Computed values

Crystal, Symmetry, Theory, Remark, Formation energy per atom [eV/atom]
rhombohedral PtN2O2, R-3m, rVV10, doubtful: it relaxed to a cell whose proportions differ from the given one's by over 8%, -0.38
tetragonal Cu2AlGaTe4, I-4, r2SCAN-L, -, -0.37
monoclinic Fe2Sb2O7, C2/m, DFT-PBEsol, not the ground state; doubtful, -1.09
orthorhombic TiMo2TaSi4, Pmm2, DFT (r2SCAN), -, -0.29